Simulation summary

Crystal & Space group & Theory & ΔH$_f$ [eV/atom] \\
\hline
NaZrSb & P4/nmm & r2SCAN meta-GGA & -0.55 \\